DFT results

the aqueous cleavage of the Ge-O bond of Ge(GeH3)3-OGeH3 (a cluster model of germanium's native oxide) by acid hydrolysis with H3O⁺ (1 M etchant, 3 more waters treated explicitly, associative channel) was studied in ωB97M-V/SMD//B3LYP-D4 (remark: this method missed its lab check; rough, as its top isn't a saddle), where its Gibbs energy of activation at 25 °C taken as the largest increase from the reactants or any preceding minimum equals 29.4 kJ mol⁻¹, its decadic logarithm of the Eyring–Polanyi rate per bond in s⁻¹ at 25 °C with etchant at 1 mol dm⁻³ equals 7.6 and its common logarithm of the per-bond second-order rate constant k2 in L mol⁻¹ s⁻¹ (Eyring theory, 25 °C, infinite dilution) equals 7.6.
Within ωB97M-V/SMD//B3LYP-D4, the NH3-assisted Si-N hydrolysis step in aqueous etching of SiCN (modeled by the Si(CH3)(OH)2-NHSiH3 cluster) (explicit solvation by 3 further H2O, 1 mol dm⁻³ etchant, associative mechanism as an alternative to the lowest route found) (remark: this method missed its lab check; ωB97M-V's Si-N barriers are far below those from measured etch rates) is found to have a Gibbs energy of activation at 25 °C taken as the largest increase from the reactants or any preceding minimum of 86.4 kJ mol⁻¹.
Within r²SCAN-D4/SMD//B3LYP-D4, the aqueous cleavage of the Ga-N bond of GaCl2(H2O)-NHGa(OH)2(H2O) (a cluster model of GaN) by OH⁻ (3 further explicit waters, etchant at 1 mol/L, hydrolysis) (remark: this method missed its lab check; the metal has fewer neighbors than in many solids, so may react far more easily than its film; the metal may hold too few waters; ωB97M-V's barriers on metals are below measured ones; forms with a further bridge, which can be much lower, were left out) is found to have a Gibbs energy of activation at 25 °C taken as the largest increase from the reactants or any preceding minimum of 58.0 kJ mol⁻¹ and a decadic logarithm of the Eyring–Polanyi rate per bond in s⁻¹ at 25 °C with etchant at 1 mol dm⁻³ of 2.6.
Within r²SCAN-D4/SMD//B3LYP-D4, the aqueous cleavage of the Ge-Ge bond of Ge(OH)3-GeH3 (a cluster model of germanium) by acid hydrolysis with H3O⁺ (3 further explicit waters, etchant at 1 mol/L, associative path) (remark: this method missed its lab check; probably too high, as the hydronium must stay beside the bond; ωB97M-V's barriers for Ge and SiGe are far above those from measured etch rates) is found to have a Gibbs energy of activation at 25 °C taken as the largest increase from the reactants or any preceding minimum of 195.0 kJ mol⁻¹ and a decadic logarithm of the Eyring–Polanyi rate per bond in s⁻¹ at 25 °C with etchant at 1 mol dm⁻³ of -21.4.
Si–Cl bond scission by OH⁻(aq) in the Si(SiH3)3–Cl cluster representing a halogen-etched Si surface (2 additional explicit water molecules, 1 M etchant, direct pathway without adduct formation) was studied in PBE0-D3(BJ)/SMD//B3LYP-D4 (remark: this method missed its lab check; rough, as its top isn't a saddle), where its Gibbs energy of activation at 25 °C taken as the largest increase from the reactants or any preceding minimum equals 38.0 kJ mol⁻¹ and its decadic logarithm of the Eyring–Polanyi rate per bond in s⁻¹ at 25 °C with etchant at 1 mol dm⁻³ equals 6.1.
Within ωB97M-V/SMD//B3LYP-D4, Si-O bond breaking by HF2⁻(aq) in SiO2 modeled as a Si(OSiH3)F2-OSiH3 cluster (explicit solvation by 2 further H2O, 1 mol dm⁻³ etchant, associative mechanism as an alternative to the lowest route found) (remark: this method missed its lab check) is found to have a Gibbs energy of activation at 25 °C taken as the largest increase from the reactants or any preceding minimum of 26.7 kJ mol⁻¹.
Si–Si bond cleavage in SiH(SiH3)F-SiH3 (a cluster model of silicon) via acid hydrolysis with aqueous H3O⁺ (1 M etchant, 3 more waters treated explicitly, associative channel) was studied in ωB97M-V/C-PCM//B3LYP-D4 (remark: this method missed its lab check; probably too high, as the hydronium must stay beside the bond), where its Gibbs energy of activation at 25 °C taken as the largest increase from the reactants or any preceding minimum equals 184.1 kJ mol⁻¹ and its decadic logarithm of the Eyring–Polanyi rate per bond in s⁻¹ at 25 °C with etchant at 1 mol dm⁻³ equals -19.5.
the wet-etch reaction in which aqueous HF2⁻ breaks the Si-Si bond of silicon modeled as a SiF3-SiH2SiH3 cluster (explicit solvation by 3 further H2O, 1 mol dm⁻³ etchant, associative mechanism as an alternative to the lowest route found) was studied in LC-ωPBE-D3(BJ)/SMD//B3LYP-D4 (remark: this method missed its lab check; rough, as a constrained structure stands in for a saddle), where its Gibbs energy of activation at 25 °C taken as the largest increase from the reactants or any preceding minimum equals 77.6 kJ mol⁻¹.